{"formula": "Cd3HgZn3S7", "sg": "R3m", "case": "neutral S vacancy (site 3 of 7), 42-atom cell", "xc": "DFT-PBEsol", "calculated largest gap near EF [eV]": 0.665, "calculated highest occupied to lowest unoccupied eigenvalue gap [eV]": 0.665}
{"formula": "Fe9PtPd2", "sg": "P-3m1", "case": "(0001) slab, 6.4 Å thin film", "xc": "DFT (r2SCAN)", "workfunction [eV]": 4.78}
{"formula": "barium zirconium oxide", "sg": "R-3c", "case": "(11-20) slab, 8.9 Å thin film", "xc": "PET-OMAD-S (machine-learned potential)", "surface energy γ [J/m^2]": 1.22}
{"formula": "AgAu3Cu2Sn2", "sg": "Pm", "case": "neutral vacancy on the Sn sublattice (VSn) (8-fold site), supercell size: 32 atoms, reference: pure elements", "xc": "DFT-PBEsol", "formation energy E_f [eV]": 1.33}
{"formula": "RbBaBr3", "sg": "Pmmn", "case": "(100) slab, 4.9 Å thin film", "xc": "DFT (LDA)", "VBM depth below vacuum [eV]": 6.64}
{"formula": "ScAgSe2", "sg": "R3m", "case": "S incorporated on the Se sublattice (SSe) (6-fold site), substituted fraction x = 1/14", "xc": "DFT (r2SCAN)", "cell length a [angstrom]": 3.904, "cell parameter along the c axis [angstrom]": 21.36, "avg. dopant–NN distance (6 neighbors) [angstrom]": 2.623, "volume change per atom [%]": -1.169}
{"formula": "Mg6IrBi2", "sg": "P31m", "case": "Co incorporated on the Ir sublattice (CoIr), substituted fraction x = 1/6", "xc": "DFT (r2SCAN)", "cell length a [angstrom]": 7.989, "cell parameter along the c axis [angstrom]": 3.706, "avg. dopant–NN distance (9 neighbors) [angstrom]": 2.670, "volume change per atom [%]": -0.359}
{"formula": "In5Sn3", "sg": "P4/mmm", "case": "Si incorporated on the In sublattice (SiIn) (site 1 of 3), substituted fraction x = 1/20", "xc": "PET-MAD-S 1.6 (machine-learned potential)", "substitutional energy [eV]": 1.27}